Q: What does r2SCAN with HSE06's shift give for amorphous Zn50Ge22W17Al11 oxide (remark: a learned potential made the glass)?
A: The theoretical Tauc gap is 4.07 eV and the refractive index at 633 nm is 1.902.

Task: estimate the r2SCAN result for amorphous Si₀.₅B₀.₂₂Li₀.₁₈Al₀.₁O₁.₅₇ (remark: a learned potential made the glass).
Answer: static dielectric constant 4.65